{"formula": "RbHS", "sg": "Cmcm", "case": "(100) slab, 7.3 Å film", "xc": "BLYP", "remark": "doubtful: it includes the strain energy of another functional's geometry", "E_surf [J/m2]": 0.1}
{"formula": "Ru-Co-Ni compound Ru2Co3Ni", "sg": "P3m1", "case": "(11-20) slab, 5.2 Å film", "xc": "r2SCAN", "remark": "doubtful: it includes the strain energy of another functional's geometry", "E_surf [J/m2]": 2.7}
{"formula": "Ti4Fe", "sg": "I4/m", "case": "(100) surface, 7.1 Å film", "xc": "r2SCAN+rVV10", "E_surf [J/m2]": 2.6}
{"formula": "SbP5", "sg": "P2_1/m", "case": "(001) slab, 10.8 Å film", "xc": "HSE06", "remark": "doubtful: it includes the strain energy of another functional's geometry", "E_surf [J/m2]": 0.3}
{"formula": "magnesium aluminum boride (MgAlB4)", "sg": "P6/mmm", "case": "(11-20) slab, 7.6 Å film", "xc": "r2SCAN", "E_surf [J/m2]": 2.7}
{"formula": "Na3Ba3PBi2", "sg": "P-62m", "case": "(10-10) surface, 21.7 Å film", "xc": "HSE06", "E_surf [J/m2]": 0.6}
{"formula": "Mo8Ru", "sg": "I4/mmm", "case": "(110) surface, 6.6 Å film", "xc": "PET-OMAD-S (machine-learned potential)", "E_surf [J/m2]": 3.1}
{"formula": "Hf-Ta-Ir compound Hf2TaIr", "sg": "P4/mmm", "case": "(110) slab, 9.2 Å film", "xc": "PBEsol", "E_surf [J/m2]": 2.1}
{"formula": "ordered PbSe0.5Te0.5", "sg": "Pmn2_1", "case": "(110) slab, 12.6 Å film", "xc": "HSEsol", "remark": "doubtful: it includes the strain energy of another functional's geometry", "E_surf [J/m2]": 0.4}
{"formula": "CuSn4", "sg": "P4/nbm", "case": "(101) surface, 8.6 Å film", "xc": "PBEsol", "E_surf [J/m2]": 0.5}
{"formula": "HfPdIn", "sg": "P-62m", "case": "(10-10) surface, 6.6 Å film", "xc": "r2SCAN+SOC", "remark": "doubtful: it includes the strain energy of another functional's geometry", "E_surf [J/m2]": 1.8}
{"formula": "manganese platinum antimonide (MnPt3Sb8)", "sg": "R-3", "case": "(0001) slab, 11.1 Å film", "xc": "GAM", "remark": "not the ground state; doubtful: it includes the strain energy of another functional's geometry", "E_surf [J/m2]": 0.4}
{"formula": "rubidium iridium oxide (Rb4IrO4)", "sg": "I4/m", "case": "(100) slab, 8.2 Å film", "xc": "r2SCAN", "remark": "not the ground state", "E_surf [J/m2]": 0.5}
{"formula": "Hf-Nb-Mo compound HfNb6Mo2", "sg": "C2/m", "case": "(001) slab, 9.3 Å film", "xc": "r2SCAN", "E_surf [J/m2]": 2.4}
{"formula": "Ir-Pt-Ni-Al compound Ir2PtNiAl4", "sg": "P4mm", "case": "(110) slab, 6.2 Å film", "xc": "HSE06", "remark": "doubtful: it includes the strain energy of another functional's geometry", "E_surf [J/m2]": 1.9}
{"formula": "NbRuP", "sg": "Pnma", "case": "(010) surface, 5.6 Å film", "xc": "HSE06", "remark": "doubtful: it includes the strain energy of another functional's geometry", "E_surf [J/m2]": 2.8}
{"formula": "Ti3Ni5", "sg": "P4/mmm", "case": "(110) surface, 10.8 Å film", "xc": "HSE06", "remark": "doubtful: it includes the strain energy of another functional's geometry", "E_surf [J/m2]": 2.0}
{"formula": "Ta-Fe-Pt compound TaFe2Pt", "sg": "I-4m2", "case": "(100) slab, 5.6 Å film", "xc": "HSE06", "remark": "doubtful: it includes the strain energy of another functional's geometry", "E_surf [J/m2]": 2.4}
{"formula": "Sc-In-Al compound Sc5In2Al", "sg": "I4/mmm", "case": "(100) slab, 11.1 Å film", "xc": "HISS", "remark": "doubtful: it includes the strain energy of another functional's geometry", "E_surf [J/m2]": 1.2}
{"formula": "La-Pd-Ga compound LaPd2Ga", "sg": "P6_3/mmc", "case": "(11-20) slab, 11.0 Å film", "xc": "r2SCAN+SOC", "remark": "doubtful: it includes the strain energy of another functional's geometry", "E_surf [J/m2]": 1.2}
{"formula": "Al2NP", "sg": "Pmc21", "case": "(110) surface, 6.0 Å film", "xc": "HISS", "remark": "doubtful: it includes the strain energy of another functional's geometry", "E_surf [J/m2]": 1.0}
{"formula": "Ni-Cu-Ga compound NiCu8Ga6", "sg": "R-3", "case": "(0001) slab, 9.9 Å film", "xc": "r2SCAN", "E_surf [J/m2]": 1.2}
{"formula": "Rh-Pd-In compound RhPd2In6", "sg": "P-3m1", "case": "(11-20) slab, 4.5 Å film", "xc": "PET-MAD-S 1.6 (machine-learned potential)", "E_surf [J/m2]": 1.0}
{"formula": "Hf-Pd-Ga compound Hf6PdGa2", "sg": "P-62m", "case": "(10-10) slab, 20.2 Å film", "xc": "r2SCAN+SOC", "remark": "doubtful: it includes the strain energy of another functional's geometry", "E_surf [J/m2]": 2.1}